We ran r2SCAN+rVV10 on Cl₂ on a β-Si₃N₄(0001) substrate with NH₂ and NH areal densities of 6.0 and 6.0 nm⁻², respectively (molecular adsorption, coverage 0.67 nm⁻²) and found that its deformation energy of the surface is 0.34 eV, its distortion energy of the adsorbate, E_dist,ads is 0.33 eV, its interaction energy (E_int) of the distorted fragments, adsorbate and surface is -1.41 eV, its E_c^nl contribution to E_ads is -0.20 eV, its zero-point vibrational energy difference upon adsorption is 0.03 eV and its maximum adsorbate vibrational wavenumber (harmonic approximation) is 314 cm⁻¹.
We ran rev-vdW-DF2 on the elementary step SiH₂Cl* → SiHCl* + H* at the Co/Si-terminated (110) surface of CoSi₂ (remark: this method missed its lab check) and found that its E_a from the adsorbed reactant is 0.11 eV.
When one Y atom on freestanding graphene with a single C vacancy surrounded by 3 substitutional N atoms in place of its rim atoms is calculated with rev-vdW-DF2 on r2SCAN+rVV10 geometries (remark: the same calculation in r2SCAN+rVV10 missed its lab check; the highest hop lies on one face, not in the crossing), the energy at the penetration transition state, referenced to the free atom is -3.00 eV and the transition-state energy for passing through the sheet, relative to an adatom on the pristine sheet is -1.31 eV.
When O₂ adsorbate on a clean bixbyite In₂O₃(111) slab (molecular adsorption, coverage 0.56 nm⁻²) is calculated with r2SCAN+rVV10, the net atoms-in-molecules (Bader) charge on the adsorbate is -0.03 e, the adsorption-induced vacuum level shift is -0.07 eV and the absolute value of the Hirshfeld magnetic moment on the adsorbate is 1.94 μB.
When an O atom (bonded to 1 In, 1 Ga and 1 Zn; 2.87 Å from the defect) at an O vacancy (charge +2; the missing O was bonded to 2 In, 1 Ga and 1 Zn; nearest metals Zn at 1.9 Å, Ga at 2.0 Å, In at 2.3 Å, In at 3.1 Å and In at 3.6 Å) in reduced-density amorphous InGaZnO₄ (ρ = 5.24 g cm⁻³) is calculated with r2SCAN (remark: not checked against measurements; a learned potential made the glass; includes a lasting rearrangement of the glass; without the cell's charged background, about 0.2 eV higher per unit of positive charge; with the core hole its sign may differ), the O 1s BE shift (initial state only) vs. mean O BE of the defect-free film is -0.20 eV and the O 1s binding energy shift without final-state effects, relative to the same atom in the absence of the defect is -0.20 eV.
We ran ωB97X-D3(BJ) on gaseous AlCl(OMe) (name: chloro(methoxo)aluminium) and found that its vibrational zero-point energy is 1.188 eV, its lowest harmonic vibrational frequency is 84 cm⁻¹ and its maximum harmonic vibrational wavenumber is 3116 cm⁻¹.
When the ligand transfer F* + BCl3 → Cl* + BFCl2, which hands Cl to a top Hf atom (originally bonded to 5 F and 3 O) on fluorinated (1̄11) surface of monoclinic HfO₂ with 18.3 F atoms per nm² (surface area of 1.31 nm² per cell) is calculated with transition-state theory on rev-vdW-DF2//r2SCAN+rVV10 (remark: r2SCAN+rVV10 missed its lab check on barriers; a lower path may exist; a surface atom is also pulled from its site; the starting site has a lower form; the surface is metastable, as it has a lower form), the log10 of the rate in s⁻¹ at which a free site reacts over the barrier with the gas at 1 Torr, 150 °C is -5.2, the log10 of the rate in s⁻¹ at which a free site reacts over the barrier with the gas at 1 Torr, 250 °C is -3.9, the log10 of the rate in s⁻¹ at which a free site reacts over the barrier with the gas at 1 Torr, 350 °C is -3.1, the log10 k (k in s⁻¹) at 150 °C, starting from the adsorbed state is 2.4, the log10 k (k in s⁻¹) at 250 °C, starting from the adsorbed state is 4.2 and the log10 k (k in s⁻¹) at 350 °C, starting from the adsorbed state is 5.4.
We ran transition-state theory on HSE06-D3(BJ)//r2SCAN+rVV10 on HfCl4 adsorbed on a full inhibitor layer of acetylacetone (enol) (bound by Hacac + OH* → C5H7O2* + H2O; 3.0 per nm²), less one molecule per cell, on hydroxylated monoclinic ZrO2(-111), with 4.5 bridging OH per nm² (1.33 nm² cell, gas at 10 Pa) (remark: not checked against measurements; the reference layer relaxed to a lower form; with estimated vibrations) and found that its base-10 logarithm of the equilibrium fractional coverage of the intact adsorbate at 250 °C, without reactions is 0.0.
We ran rev-vdW-DF2 on Mo(PF₃)₅ on Si-terminated Mo₃Si(110) (remark: this method missed its lab check; a ligand is bound by another atom than usual) and found that its formation energy relative to Mo(s), HF(g), PH₃(g) and H₂(g) is -10.14 eV.
When Rh2As [Fm-3m] ((110) top surface, current along [1-10], single crystal with fully diffuse surfaces) is calculated with r2SCAN + a Boltzmann size-effect model (remark: not checked against measurements; its bulk resistivity comes from a calculation that missed its lab check), the ρ_film (5 nm, 295 K) is 11.8 μΩ cm, the ρ_film (10 nm, 295 K) is 8.39 μΩ cm and the ρ_film (20 nm, 295 K) is 6.47 μΩ cm.
When an In atom (bonded to 5 O at 2.08 to 2.31 Å) in amorphous In-Ga-Zn oxide (In:Ga:Zn = 3:1:2) (defect-free, quenched sample 6) is calculated with r2SCAN (remark: such values missed their lab check, which had only other elements; a learned potential made the glass), the C_Q(¹¹⁵In) is 218 MHz and the electric-field-gradient (EFG) asymmetry η is 0.68.
We ran r2SCAN+rVV10 on PH₃/(2×2)-O/Ir(111) with a quarter monolayer of fcc-site O (molecular adsorption, coverage 0.98 nm⁻²) (remark: at best metastable, as a reacted form is lower in r2SCAN+rVV10) and found that its deformation energy of the surface is 0.13 eV, its distortion energy of the adsorbate, E_dist,ads is 0.12 eV, its interaction energy (E_int) of the distorted fragments, adsorbate and surface is -2.57 eV, its E_c^nl contribution to E_ads is -0.29 eV, its zero-point vibrational energy difference upon adsorption is 0.13 eV and its maximum adsorbate vibrational wavenumber (harmonic approximation) is 2443 cm⁻¹.